{"formula": "orthorhombic FeMnPdPt", "sg": "Cmmm, no. 65", "case": "under biaxial strain of +2% in the (001) plane, other dimensions fixed", "xc": "PBEsol", "DOS within ~0.2 eV of EF [states/eV per atom]": 0.965, "spin polarization around the Fermi energy [%]": -53.83, "maximum site-projected spin moment [Bohr magnetons]": 3.613, "strain energy Es [meV atom⁻¹]": 13.83, "⟨σ∥⟩ (tension positive) [GPa]": 7.796}
{"formula": "hexagonal SbI3 (antimony triiodide)", "sg": "P63, no. 173", "case": "uniaxial strain ∥ [11-20]: -2.4%", "xc": "rev-vdW-DF2", "mh* (harmonic average over directions) [m_e]": 4.161, "strain energy Es [meV atom⁻¹]": 1.707, "applied uniaxial stress (σ > 0 for tension) [GPa]": -0.546}